Calculated properties

* InGaZnO$_{4}$ quenched into the amorphous state at 270 K ps⁻¹, Ga atom (neighbours O at 1.85, 1.89, 1.95 and 2.03 Å; H at 1.74 Å; nearest metal Ga at 2.88 Å; 1.74 Å from the defect) at an O vacancy holding two H (charge 0; as two H on metals; the missing O was bonded to 2 In and 2 Ga; nearest metals Ga at 1.8 Å, In at 2.1 Å, Ga at 2.4 Å, In at 2.5 Å and In at 3.6 Å): LAK on r2SCAN geometries (remark: such values missed their lab check; a learned potential made the glass) nuclear quadrupole coupling constant C_Q of ⁷¹Ga -5.5 MHz, EFG asymmetry parameter η 0.84